When Ba6Se3TeS2 [C2/m, no. 12] is calculated with AM05 (remark: doubtful: it includes the strain energy of another functional's geometry), the formation energy referenced to the P4/mmm phases of Ba2SeTe and Ba2SeS is 1.917 meV per atom.
We ran MS2 on Ba6Se3Te2S [C2/m, no. 12] (remark: doubtful: it includes the strain energy of another functional's geometry) and found that its formation energy referenced to the P4/mmm phases of Ba2SeTe and Ba2SeS is 0.961 meV per atom.